Simulation summary

Crystal & Space group & Method & Mean energy of the F centre's absorption band by EOM-CCSD [eV] & Photon energy of the lowest part of the F centre's band by EOM-CCSD [eV] & Splitting of the F centre's band by EOM-CCSD [eV] \\
\hline
NaLiS & #129 & EOM-CCSD & 3.14 & 2.84 & 0.45 \\
Li5ICl4 & #166 & EOM-CCSD & 3.38 & 2.33 & 1.57 \\
Cs2MgF4 & I4/mmm & EOM-CCSD & 3.28 & 3.067 & 0.32 \\
MgTe & F-43m & EOM-CCSD & 2.29 & 2.29 & 0.00 \\